- triclinic LiC<sub>2</sub>HO<sub>2</sub> (010) (P-1), film thickness 4.7 Å: r²SCAN+rVV10 calculated band gap E<sub>g</sub> 3.24 eV
- monoclinic HfVO<sub>4</sub> (C2/m): PBEsol (remark: doubtful: the gap is so narrow that the bands may be inverted) electron effective mass 2.62 m_0
- tetragonal Rh<sub>4</sub>Al (110) (I4/m), film thickness 4.2 Å: HISS vacuum work function 4.41 eV
- Nb6Ru7 (R-3m): HISS near-Fermi-level density of states (DOS, window half-width ≈ 0.4 eV) 0.908 states/eV per atom
- tetragonal TiAuAl (I4mm), Si<sub>Al</sub>, 1 of 9 replaced: HSE06 near-Fermi-level density of states (DOS, window half-width ≈ 0.4 eV) 0.358 states/eV per atom
- orthorhombic Ga<sub>2</sub>Al<sub>2</sub>PAs<sub>3</sub> (Pmm2), Sb<sub>As</sub> (site 1 of 2), 1 of 12 replaced: r²SCAN a-axis length 3.996 Å, cell parameter along the b axis 7.994 Å, c-axis length 5.647 Å, mean dopant-site bond length (CN = 4) 2.594 Å, relative change in mean atomic volume 1.604 %
- tetragonal Pt<sub>4</sub>Pd<sub>4</sub>Zn (100) (I4/mmm), film thickness 8.2 Å: PET-OMat-S (machine-learned potential) specific surface energy 1.80 J/m2
- Pd5Se2 (P-1), I substituting for Se, 1 in 8: PBEsol substitutional energy 0.95 eV
- GdPdSb, (10-10) film, thickness ~8 Å, Au replacing the outermost Pd atoms: HSE06 net magnetic moment μ 2.45 Bohr magnetons per atom
- plumboselite (Pb<sub>3</sub>SeO<sub>5</sub>) (Cmc2<sub>1</sub>), sheet, 2-layer: rVV10 electron affinity (EA) 2.78 eV
- monoclinic ScBi<sub>3</sub>S<sub>6</sub> (010) (P2<sub>1</sub>/m), film thickness 7.7 Å: BLYP electron affinity (EA) 3.93 eV
- FrRbCu2Te2 (Cm), Mn substituting for Cu (site 1 of 2), 1 in 12: r²SCAN+rVV10 total spin moment per cell 4 μ_B, largest atomic spin magnetic moment 3.880 μ_B
- monoclinic LaSb<sub>2</sub> (010) (P2<sub>1</sub>/c), film thickness 7.3 Å: MACE-MPA-0 (machine-learned potential) specific surface energy 0.52 J/m2
- TaV2Si6 (C222), (001) surface, 12.8 Å film: HSE06 vacuum work function 4.31 eV
- BaRh2Sb (R-3m), Si substituting for Sb, 1 in 8: r²SCAN near-Fermi-level density of states (DOS, window half-width ≈ 0.4 eV) 0.466 states/eV per atom
- monoclinic LaTaO4 (P21/c), Cd substituting for Ta, 1 in 4: r²SCAN a-axis length 7.656 Å, cell parameter along the b axis 5.615 Å, c-axis length 7.948 Å, mean dopant-site bond length (CN = 6) 2.207 Å, relative change in mean atomic volume 2.803 %